Simulation summary

formula & space group & system & theory & remark & result \\
\hline
Ca2SnS4 & Pbam & (100) surface, 10.6 Å film & PET-OMat-S (machine-learned potential) & - & E_surf 0.78 J/m2 \\
SnSi2As4 & P-42m & neutral Si(i), 28-atom cell, from the pure elements & DFT-r2SCAN & - & formation energy E_f 2.24 eV \\
ordered CoGa0.25Al0.75 & Pmmm & Ge(Al) (site 2 of 2), 1 in 12 & rev-vdW-DF2 & - & electronic DOS in a window of about ±0.4 eV centered on the Fermi energy 0.593 states/eV per atom \\
W2TiMoSi4 & Pmm2 & As(Si) (next to 4 Mo, 6 Si and 2 W), 1 in 16 & rev-vdW-DF2 & - & electronic DOS in a window of about ±0.4 eV centered on the Fermi energy 0.515 states/eV per atom \\
ScHfAu4 (010) surface & C2/m & 8.8 Å film & DFT-HSE06 & - & theoretical E_g 0.00 eV \\
TlF3 (010) surface & Pnma & 7.1 Å film & DFT-r2SCAN & - & theoretical E_g 2.57 eV \\
Hg3SSe2 (010) surface & Cc & 12.8 Å film & DFT (LDA) & - & VBM depth below vacuum 5.46 eV \\
Cd2Hg2ZnSe2S3 & Cm & - & TM & doubtful: it includes the strain energy of another functional's geometry & ΔH_mix relative to Cd2Hg2ZnS5 (Cm) and Cd2Hg2ZnSe5 (Cm) -3.073 meV atom⁻¹ \\